Simulation summary

r2SCAN run on orthorhombic Y4AsBiSb2 (Cmmm, orthorhombic), -3.6% (001) biaxial strain finished: lowest Γ-point phonon frequency excluding acoustic modes (imaginary reported as negative) = 66.58 1/cm
r2SCAN+rVV10 run on trigonal TaMoSe2Te2 (P3m1, trigonal), -1.6% (0001) biaxial strain finished: lowest Γ-point phonon frequency excluding acoustic modes (imaginary reported as negative) = 20.65 1/cm
rVV10 run on monoclinic ZrIr2SSe5 (Cm, monoclinic), pressurized to 4.5 GPa finished: lowest Γ-point phonon frequency excluding acoustic modes (imaginary reported as negative) = 67.94 1/cm
PBEsol run on tetragonal LiAlTe2 (lithium aluminum telluride) (I-42d, tetragonal) finished: lowest Γ-point phonon frequency excluding acoustic modes (imaginary reported as negative) = 46.26 1/cm, average lattice thermal conductivity at 300 K = 4.075 W m-1 K-1, lattice contribution to the thermal conductivity normal to the c axis at 300 K = 3.676 W m-1 K-1, κL along the c axis at 300 K = 4.872 W m-1 K-1, isotropic average of the lattice thermal conductivity tensor at 300 K in the absence of isotopic disorder = 4.189 W m-1 K-1
MACE-MPA-0 (machine-learned potential) run on Mg2CdZnS4 (P-4m2) finished: lowest Γ-point phonon frequency excluding acoustic modes (imaginary reported as negative) = 50.37 1/cm
vdW-DF run on tetragonal AgO (silver(II) oxide) (P42/mmc, tetragonal) finished: lowest Γ-point phonon frequency excluding acoustic modes (imaginary reported as negative) = 108.0 1/cm
HSE06 run on SrMgGaGe2 (I-4m2) finished: lowest Γ-point phonon frequency excluding acoustic modes (imaginary reported as negative) = 78.33 1/cm
PET-OMAD-S (machine-learned potential) run on monoclinic Sr2Cd4AlInSi2 (C2, monoclinic) finished: lowest Γ-point phonon frequency excluding acoustic modes (imaginary reported as negative) = 50.07 1/cm
HSE06 run on tetragonal TaTiMoRh (P4mm, tetragonal) finished: lowest Γ-point phonon frequency excluding acoustic modes (imaginary reported as negative) = 91.76 1/cm
HSE06 run on β-bismuth tetratitanate, +2% (001) biaxial strain finished: lowest Γ-point phonon frequency excluding acoustic modes (imaginary reported as negative) = -79.93 1/cm
PET-OMAD-S (machine-learned potential) run on AuPdSn (P4/nmm) finished: lowest Γ-point phonon frequency excluding acoustic modes (imaginary reported as negative) = 49.57 1/cm
PBEsol run on rhombohedral ordered MgSe0.25Te0.75 (R3m, rhombohedral), -1.6% (0001) biaxial strain finished: lowest Γ-point phonon frequency excluding acoustic modes (imaginary reported as negative) = 27.17 1/cm, relative permittivity εr (electronic contribution, averaged over directions) = 5.481, orientationally averaged refractive index in the long-wavelength limit = 2.341, signed birefringence (nε − nω) = 0.005
PBEsol run on Mn4Al3Ge (P4/mmm) finished: lowest Γ-point phonon frequency excluding acoustic modes (imaginary reported as negative) = 110.9 1/cm
PBEsol run on tetragonal ordered CdS0.4Te0.6 (I-4m2, tetragonal) finished: lowest Γ-point phonon frequency excluding acoustic modes (imaginary reported as negative) = 28.70 1/cm, average lattice thermal conductivity at 300 K = 3.327 W m-1 K-1, lattice contribution to the thermal conductivity normal to the c axis at 300 K = 3.768 W m-1 K-1, isotropic average of the lattice thermal conductivity tensor at 300 K in the absence of isotopic disorder = 3.369 W m-1 K-1
r2SCAN run on orthorhombic Ga3AsP2 (Cmc21, orthorhombic) finished: lowest Γ-point phonon frequency excluding acoustic modes (imaginary reported as negative) = 65.59 1/cm, average lattice thermal conductivity at 300 K = 41.12 W m-1 K-1, isotropic average of the lattice thermal conductivity tensor at 300 K in the absence of isotopic disorder = 42.42 W m-1 K-1
PBEsol run on orthorhombic Ca2AgAu (Amm2, orthorhombic) finished: lowest Γ-point phonon frequency excluding acoustic modes (imaginary reported as negative) = 70.94 1/cm, electron-phonon coupling strength λ = 0.273, mean free path le of conduction electrons at 300 K = 11.97 nm
SevenNet-l3i5 (machine-learned potential) run on tetragonal Nb2SiSb3 (P-4m2, tetragonal) finished: lowest Γ-point phonon frequency excluding acoustic modes (imaginary reported as negative) = 70.52 1/cm
PET-MAD-S 1.6 (machine-learned potential) run on tetragonal CsAgPo (P4/nmm, tetragonal), +2% (001) biaxial strain finished: lowest Γ-point phonon frequency excluding acoustic modes (imaginary reported as negative) = 15.16 1/cm
r2SCAN run on tetragonal YVO4 (yttrium orthovanadate) (I41/amd, tetragonal), -4.5% (001) biaxial strain, out-of-plane dimension fixed finished: lowest Γ-point phonon frequency excluding acoustic modes (imaginary reported as negative) = -107.3 1/cm, relative permittivity εr (electronic contribution, averaged over directions) = 4.128, orientationally averaged refractive index in the long-wavelength limit = 2.032, signed birefringence (nε − nω) = 0.179 [expt.: unstrained YVO4 (I41/amd): refractive index 1.97 (at 800 nm), size of the birefringence 0.2225 (single crystal, at 633 nm, 298 K)]
PET-OMat-S (machine-learned potential) run on trigonal ScGaAlN3 (P3m1, trigonal) finished: lowest Γ-point phonon frequency excluding acoustic modes (imaginary reported as negative) = 125.0 1/cm, average lattice thermal conductivity at 300 K = 7.371 W m-1 K-1, lattice contribution to the thermal conductivity normal to the c axis at 300 K = 7.862 W m-1 K-1, κL along the c axis at 300 K = 6.391 W m-1 K-1, isotropic average of the lattice thermal conductivity tensor at 300 K in the absence of isotopic disorder = 7.394 W m-1 K-1
r2SCAN run on rhombohedral YCuSe2 (R-3m, rhombohedral) finished: lowest Γ-point phonon frequency excluding acoustic modes (imaginary reported as negative) = 60.92 1/cm
r2SCAN run on tetragonal ordered ZnSe0.8Te0.2 (I-4m2, tetragonal), -1% (100) biaxial strain finished: lowest Γ-point phonon frequency excluding acoustic modes (imaginary reported as negative) = 48.00 1/cm
PET-MAD-S 1.6 (machine-learned potential) run on Zn2Sn2SSe2Te (Pmm2) finished: lowest Γ-point phonon frequency excluding acoustic modes (imaginary reported as negative) = -118.0 1/cm
PET-OMAD-S (machine-learned potential) run on tetragonal Cs2GeCl2I2 (I4/mmm, tetragonal) finished: lowest Γ-point phonon frequency excluding acoustic modes (imaginary reported as negative) = -119.0 1/cm